Ni2Co3Ru5 (Amm2, no. 38), Amm2 order with 50% unlike pairs by OFR2 (remark: doubtful: the average over energy may be far from the value at the Fermi level itself, and can even change the other way) -> average DOS within approximately ±0.2 eV of the Fermi level 1.351 states/eV per atom
FeMnS3 (P2_1/m, no. 11) by PBEsol -> average DOS within approximately ±0.2 eV of the Fermi level 0.708 states/eV per atom, spin polarization near EF -31.29 %, largest on-site spin moment 2.242 μB